Calculated properties

crystal, symmetry, case, theory, remark, result
near-interface C dangling bond (three C–Si back bonds) in model 3 of polar-face 4H-SiC/SiO2 after F addition, -, "0.9 Å into the 4H-SiC from interface 2, the C face, (000-1), of 4H-SiC against SiO2", DFT-HSE06, one site in one model, "net spin moment, q = -2 0.00 μB; shortest bond length of the F atom, to C, charge state -2 1.427 Å; IAO charge of the F atom, charge state -2 -0.32 e"
InGaZnO4 (IGZO), P2/m, "interstitial oxygen neighboring zinc-site aluminum, Ga and Zn ordered in rows, charge 0, spin 1/2, about C1 symmetry, nucleus: O with 1 Al at 1.79 Å, 1 Ga at 1.82 Å and 1 O at 2.05 Å, part of the defect and with the most spin", DFT-HSE06, this charge is never the stable one, smallest-magnitude principal value of the ¹⁷O hyperfine tensor 24.0 MHz; ¹⁷O principal hyperfine coupling constant (middle by magnitude) 25.1 MHz; principal component of A(¹⁷O) with the largest absolute value -237 MHz; core-polarization contribution to the ¹⁷O isotropic hyperfine coupling constant 74.3 MHz
Si(001)-2×1 with adsorbed H on all spectator sites, -, "band of the Ge-H stretch of GeH bonded to Ge and two Si (one mode per cell) at the reacting site after the step SiH3CH3(g) → SiH2CH3* + H* (at the two atoms of one dimer (bare Ge and bare Ge)), 2.4 nm² cell", rev-vdW-DF2, the product may have lower forms, average length of the stretching bonds 1.555 Å
bare Cu(111), -, "tetrakis(dimethylamido)hafnium adsorbed on a full inhibitor layer of ethanethiol (bound by EtSH → C2H5S* + ½ H2; 6.1 per nm²), 1.48 nm² cell, gas at 10 Pa", transition-state theory on optB88-vdW//r2SCAN+rVV10, not checked against measurements; with estimated vibrations, "common logarithm of the fraction of sites occupied by the intact molecule at equilibrium at 250 °C, disregarding reactions -9.4"
pair of neutral Mn and Hf atoms in vacuum, -, "lowest electronic state found, head-on collision, by centre-of-mass energy", scalar-relativistic PBE0, not checked against measurements, turning-point distance for a collision energy of 300 eV 0.832 Å; turning-point distance for a collision energy of 1000 eV 0.627 Å; turning-point distance for a collision energy of 3000 eV 0.454 Å
"NH2- and NH-covered beta-phase Si3N4(0001) (6.0 and 6.0 per nm², respectively)", -, "N atom (in C2H7GaN; bonded to 2 H and Ga; accepting 2 H bonds from N, donating an H bond to N) of the adsorbed product of the step N-GaEt2* + NH3 → N-GaEt(NH2)* + C2H6 (earlier: GaEt3 binds at N-H and loses Et as C2H6), coverage 0.67 per nm²", HSE06 ΔSCF on r2SCAN+rVV10 geometries, "its lab check passed, but had no case like this; the product may have lower forms", N 1s XPS peak position on a binding-energy scale zeroed at the adsorbate-free surface's vacuum level and calibrated with one measured line 401.23 eV; N 1s chemical shift referenced to the substrate's own N 1s line 0.79 eV
"OH-terminated α-cristobalite SiO2(101), 4.9 single SiOH/nm²", -, "reaction O-HfI3* + NH3 → O-HfI2(NH2)* + HI (co-reactant's ligand exchange; following O-H* + HfI4 → O-HfI3* + HI; the grafted Hf is bonded to one O and one OH of the surface), 1.63 nm² cell", transition-state theory on rev-vdW-DF2//r2SCAN+rVV10, r2SCAN+rVV10 missed its lab check on barriers; a lower path may exist; the products lie above the transition state, "common logarithm of the barrier-crossing frequency per free site, in s⁻¹, from the gas at 1 Torr and 200 °C -2.4; common logarithm of the barrier-crossing frequency per free site, in s⁻¹, from the gas at 1 Torr and 300 °C -1.7; common logarithm of the barrier-crossing frequency per free site, in s⁻¹, from the gas at 1 Torr and 400 °C -1.1; log10 of the rate coefficient in s⁻¹ for crossing the barrier out of the adsorbed state at 100 °C -6.1; log10 of the rate coefficient in s⁻¹ for crossing the barrier out of the adsorbed state at 200 °C -2.1; log10 of the rate coefficient in s⁻¹ for crossing the barrier out of the adsorbed state at 300 °C 0.4"
"one scandium atom on an unsupported, defect-free monolayer of GaS", -, at the transition state for passing through, r2SCAN+rVV10, "the highest hop lies on one face, not in the crossing", vertical distance from the sheet midplane 4.03 Å; QB(Sc) 1.01 e; site-projected moment of Sc (Hirshfeld scheme) 1.54 μB; total spin moment of the cell 3 μB; shortest Sc-S distance 2.52 Å; shortest Sc-Ga distance 2.97 Å
"dissociative (e,2e) reaction of gas-phase SnOI2 leading to neutral SnI2 and the O⁺ ion", -, -, ωB97M-V//ωB97X-D3(BJ), not checked against measurements, minimum energy thermochemically required for the reaction at 0 K 16.24 eV
Si4O5N2 on Si(001), -, N atom (bonded to 3 Si at 1.70 to 1.73 Å; 6.1 Å from the defect's centre; 1.9 Å into the amorphous Si4O5N2 from the interface) at a Si vacancy (charge -1; spin moment 1 μB; 1.8 Å into the Si from the interface) in a stack, r2SCAN ΔSCF on HSE06 geometries, atoms' shifts narrowly missed their lab check; one small model of the interface; the mean of any spin-split line, N 1s core-level shift with respect to the mean binding energy in the interior of a-Si4O5N2 without the defect -0.99 eV
gaseous BMe(StBu), -, name: (tert-butanethiolato)(methyl)boron, ωB97M-V//ωB97X-D3(BJ), not checked against measurements, electron affinity (adiabatic) 0.55 eV
gas-phase dissociative electron attachment e⁻ + Pd(allyl)H → Pd(allyl)⁻ (rearranged) + H, -, -, CCSD(T)//ωB97X-D3(BJ), not checked against measurements, minimum energy thermochemically required for the reaction at 0 K 1.79 eV
"initially bare Mo(110), after adsorbing 21.5 H per nm²", -, "reaction 1/2 H2(g) → H(surface), 0.84 nm² cell", rev-vdW-DF2//r2SCAN+rVV10, r2SCAN+rVV10 missed its lab check, average reaction energy from zero to this coverage -0.46 eV; ΔEr averaged over the coverage interval starting at 14.3 nm⁻² and ending at this coverage 0.01 eV
"supported Ti_4 cluster on bare WC(0001), W-terminated", -, unreacted with the surface, r2SCAN+rVV10, this method missed its lab check; the program warned about an electronic state, energy of the heaped or upright form less the flat-lying form 2.14 eV
Ga2O3 (amorphous), -, "O atom (bonded to 3 Ga; 2.30 Å from the defect) at interstitial H (charge -1; as a hydroxyl; nearest metals Ga at 2.4 Å, Ga at 2.4 Å, Ga at 2.8 Å, Ga at 3.2 Å and Ga at 3.4 Å)", LAK on r2SCAN geometries, "such values missed their lab check; a learned potential made the glass; metals trap two of the electrons, and in HSE06 such forms are almost never as stable as charge +1; includes a lasting rearrangement of the glass", ¹⁷O C_Q 5.06 MHz
C diffusion along the coincidence interface of Rh(111) with Al-terminated α-Al2O3(0001), -, "matched at 3:1 surface cells, rotated by 30°, Al2O3 strained by -2.2% and -2.2%", DFT-r2SCAN, this method missed its lab check; an idealized interface; the cell's two interfaces act on each other across the thin layer, "Arrhenius activation energy for diffusion along [-101], including any point-defect formation term 1.24 eV; Arrhenius activation energy for diffusion along [1-21], including any point-defect formation term 1.24 eV; minimum activation energy over directions, referenced to bulk diffusion -0.37 eV; ΔQ + E_seg for the direction of lowest activation energy, with ΔQ = Qgb − Q_bulk -0.23 eV"
"dissociative (e,2e) reaction of gas-phase ZrOF2 leading to neutral ZrF2 and the O⁺ ion", -, -, r2SCAN-D4//ωB97X-D3(BJ), not checked against measurements; a ground state's spin is unsure, minimum energy thermochemically required for the reaction at 0 K 21.16 eV
cubic cerium dioxide, -, fluorine interstitial, r2SCAN with HSE06 band edges, a lower state may be missing; the guest may have taken a host atom's site; a charge may not be stable; a further charge may be stable, maximum stable charge state 3 e
(CH3)2NNH2* dissociation into N(CH3)2* and NH2* on Rh(111), -, -, harmonic transition-state theory on rev-vdW-DF2, this method missed its lab check on barriers, "decadic logarithm of the forward rate coefficient in s⁻¹ at 200 °C 10.2; decadic logarithm of the forward rate coefficient in s⁻¹ at 300 °C 10.8; decadic logarithm of the forward rate coefficient in s⁻¹ at 400 °C 11.2; log10 of the reverse rate constant in s⁻¹ at 300 °C, per site at unit coverages 0.7; common logarithm of the reaction probability per molecule striking the surface from the gas at 300 °C 0.0"
reaction AlH3(N(CH3)3)* → AlH2(N(CH3)3)* + H* on Ru(0001) precovered with 13.8 Al per nm², -, 1.02 nm² cell, optB88-vdW//rev-vdW-DF2, "the same calculation in rev-vdW-DF2 missed its lab check on clean surfaces' barriers; an adsorbed state may be short-lived; the surface itself rearranges; no saddle, as the path falls straight to the products; further bonds break past the saddle", "forward barrier on the proposed reaction coordinate, measured from the adsorbed reactant 0.17 eV"
Ta, Im-3m, "Te on Ta's site at the coherent twin boundary on (112), after sliding sideways from the ideal structure", RPBE on r2SCAN geometries, not checked against measurements; the reference site may not be converged, segregation energy at the site closest to the fault plane (negative = bound) -0.162 eV
InAs (indium arsenide), -, "lithium interstitial, charge +1", DFT-HSE06, -, isotropic on-site force constant of Li 2.2 eV/Å²
interstitial B at the coincidence interface of NiAl(110) with Ta-terminated WC-type TaN(0001), -, "one solute atom per 1.51 nm², matched at 13:20 surface cells, rotated by 16.1°, TaN strained by 1.5% and -0.6%", DFT-PBEsol, "not checked against measurements; an idealized interface, with no sites tried inside the TaN", "minimum segregation energy over all sites, referenced to an interstitial site in bulk NiAl (negative = attractive) -3.28 eV"
reaction ZrCl2(OH)2(g) + e⁻ → ZrCl2(OH)(g) + OH⁺(g) + 2e⁻, -, -, CCSD(T)//ωB97X-D3(BJ), not checked against measurements, minimum energy thermochemically required for the reaction at 0 K 18.36 eV
bare W(110), -, "reaction Mo(C6H6)2 → C12H11Mo* + H* (by C-H scission) at a full inhibitor layer of butanethiol (bound by BuSH → C4H9* + S* + ½ H2; 2.7 per nm²), 1.48 nm² cell, gas at 10 Pa", transition-state theory on r2SCAN+rVV10, "not checked against measurements; a structure isn't fully relaxed; from a constrained structure, not a true saddle; the inhibitors move aside, over an unknown barrier; the top may be a constrained point on the way into the layer; the true top may be higher; with estimated vibrations", log10 of the reactive sticking probability at 250 °C -16.1
the reaction CH3CH(CH3)O* → CH3C(CH3)O* + H* on Si-terminated C49-TiSi2(021) (axes a < c < b), -, -, harmonic transition-state theory on r2SCAN+rVV10//rev-vdW-DF2, the same calculation in rev-vdW-DF2 missed its lab check on barriers; the surface itself rearranges, "log10 of the reverse rate constant in s⁻¹ at 300 °C, per site at unit coverages 3.9"
gaseous InH2(NMe2), -, name: (dimethylamido)dihydridoindium, ωB97X-D3(BJ), -, vibrational zero-point energy 2.565 eV
bare TiN(100), -, "MoO2Cl2 adsorbed on a full inhibitor layer of butylphosphonic acid (bound by BuPO3H2 → PC4H10O3* + ½ H2; 5.6 per nm²), 1.78 nm² cell", rev-vdW-DF2//r2SCAN+rVV10, not checked against measurements, "molecular E_ads, negative for exothermic adsorption -0.43 eV"
pristine RuAl (110) facet, -, "surface Al atom (bonded to 6 Ru and 3 Al, and to N, C and Co of the adsorbate; 0.2 Å below the adsorbate-free surface's top heavy atom) beside intact adsorbed Co(CO)3(NO), coverage 1.00 per nm²", RPBE ΔSCF on r2SCAN+rVV10 geometries, "its lab check passed, but had no case like this; at best metastable, as a reacted form is lower", Al 2p3/2 chemical shift referenced to the substrate's own Al 2p3/2 line 0.76 eV
gaseous AlMe2(NHEt), -, -, PBE0-D3(BJ), -, "coordination bond length Al-C, central atom to ligand 1.956 Å; coordination bond length Al-N, central atom to ligand 1.776 Å; IAO atomic charge at the Al center 1.16 e; central-atom Al charge from Bader charge analysis 2.33 e"
a-Al2O3 between two TiN(001) contacts, -, mean line of the regular Al atoms 3 to 5.5 Å from the metal in the amorphous Al2O3 in a stack, PBEsol ΔSCF on r2SCAN geometries, "one small model of the interface; the stack has a lower, rebuilt form; the oxide's binding energies are probably too high", Al 2p core-level binding energy referenced to EF and calibrated against one experimental peak 75.88 eV
a 4-atom Fe cluster on monolayer MoS2, -, "lowest form found, unreacted with the surface", rev-vdW-DF2, the same calculation in r2SCAN+rVV10 missed its lab check; rests on an intact structure that is metastable against reacting with the surface, "adatom detachment energy (one atom, final state an isolated adatom) 1.65 eV; fragmentation energy into adsorbed clusters of 2 and 2 atoms 1.98 eV"